Ge(100)-(2×1), with one H on each dimer atom, etch step (*Ge)2Ge(OH)2 + H2O(g) + NH3(g) → (*Ge)Ge(OH)3 + *GeH + NH3(g) (H2O breaking the Ge-Ge back bond, with NH3 as the proton's relay; once the site has reacted with 1 H2O), 1.28 nm² cell by HSE06-D3(BJ)//r²SCAN+rVV10 (remark: its k-points omit Γ, so the gap may be too wide) -> calculated energy gap E<sub>g</sub> of the thin slab with its surface states prior to the reaction 1.81 eV, E<sub>HOMO</sub> − E<sub>vac</sub> of the slab before reaction -5.15 eV, lowest unoccupied level of the slab relative to the vacuum level before reaction -3.34 eV, calculated HOMO–LUMO gap of the thin slab after the step (including surface states, any gaseous product removed) 1.85 eV, slab HOMO energy vs. vacuum after reaction, with any gas-phase product removed -5.23 eV, lowest unoccupied energy level of the slab relative to vacuum after the reaction step and removal of any gaseous product -3.38 eV